CuPS3 in P42/mnm
functional: DFT (r2SCAN)
hole effective mass in the ab plane: 1.4 m_e
m_h* (∥ c): 5.7 m_e

K3Y3TiSe8 in R-3m
functional: r2SCAN+rVV10
hole effective mass in the ab plane: 0.46 m_e
m_h* (∥ c): 7.0 m_e

Na3Zn2SbO6 in C2/m
functional: DFT (r2SCAN)
hole effective mass along [010]: 2.3 m_e
a-axis hole effective mass: 2.4 m_e
hole effective mass m_h* normal to the (001) plane: 43 m_e

InIrSe3 in R-3
functional: r2SCAN+rVV10
hole effective mass in the ab plane: 0.79 m_e
m_h* (∥ c): 3.0 m_e

C10H18Al2N2O12 in C2
functional: r2SCAN+rVV10
a-axis hole effective mass: 5.3 m_e
hole effective mass along [010]: 8.0 m_e

AgHgBr3 in Cmc2_1
functional: r2SCAN+rVV10
hole effective mass along [010]: 1.5 m_e
m_h* (∥ c): 1.7 m_e
a-axis hole effective mass: 3.4 m_e

YS2Br2 in P-1
functional: r2SCAN+rVV10
m_h* (20° from c): 16 m_e
hole mass along an axis tilted 18° from [110]: 29 m_e
hole mass along an axis tilted 28° from [1−10]: 41 m_e

BaGdAgTe2Se in Cmcm
functional: r2SCAN+rVV10
a-axis hole effective mass: 0.32 m_e
hole effective mass along [010]: 0.64 m_e
m_h* (∥ c): 1.4 m_e

cis-dichlorodiammineplatinum(II)
functional: r2SCAN+rVV10
m_h* (∥ c): 0.31 m_e

La2MnCrO6 in P21/c
functional: r2SCAN+U
hole effective mass along [010]: 0.87 m_e
a-axis hole effective mass: 0.90 m_e

Hf2SnF11 in Ibam
functional: DFT (r2SCAN)
a-axis hole effective mass: 8.1 m_e
hole effective mass along [010]: 12 m_e
m_h* (∥ c): 13 m_e

SrPd(PO4)2 in P-3
functional: DFT (r2SCAN)
hole effective mass in the ab plane: 4.0 m_e
m_h* (∥ c): 2.6 m_e

MgCoF5 in P21/c
functional: r2SCAN+U
hole mass along an axis tilted 22° from [101]: 11 m_e
m*_h (∥ [10−1]): 19 m_e
hole effective mass along [010]: 31 m_e

K2LiSbBr6 in R-3
functional: r2SCAN+rVV10
hole effective mass in the ab plane: 2.2 m_e
m_h* (∥ c): 1.6 m_e

TlBaNpS4 in I4mm
functional: r2SCAN+rVV10
hole effective mass in the ab plane: 3.1 m_e
m_h* (∥ c): 19 m_e

C22H18Ag4N4O8 in P-1
functional: r2SCAN+rVV10
hole mass along an axis tilted 10° from [1−1−1]: 4.0 m_e
hole mass along an axis tilted 18° from [01−1]: 13 m_e
hole mass along an axis tilted 25° from [110]: 21 m_e